Calculated properties

Calculations on the etch step (*Ge)(*GeH)2Ge(CH3) + HF(g) → (*Ge)(*GeH)GeF(CH3) + *GeH2 (HF breaking the Ge-Ge chain bond) on H-terminated Ge(110) (one H per surface Ge atom) (1.36 nm² surface cell) with transition-state theory on r2SCAN+rVV10 (remark: this method missed its lab check on barriers) yield a log10 of the rate of crossing the barrier in s⁻¹ (from the gas at 1 Torr, per free site, 25 °C) of -27.8, a log10 of the rate of crossing the barrier in s⁻¹ (from the gas at 1 Torr, per free site, 250 °C) of -14.5, a log10 of the rate of crossing the barrier in s⁻¹ (from the gas at 1 Torr, per free site, 600 °C) of -7.3, a log10 of the rate constant of crossing the barrier in s⁻¹ (from the adsorbed state, 25 °C) of -21.7 and a log10 of the rate constant of crossing the barrier in s⁻¹ (from the adsorbed state, 250 °C) of -7.2.